Calculated properties

Task: estimate the r2SCAN+rVV10 result for the reaction BuSH → SBu* + H* (by S-H scission, opening one of the surface's Si-O bonds; BuSH = butanethiol) on α-cristobalite SiO2(101) with 4.9 Si-H per nm² (1.63 nm² cell).
Answer: product-state length of the newly formed H–O bond 0.96 angstrom and product-state length of the newly formed S–Si bond 2.13 angstrom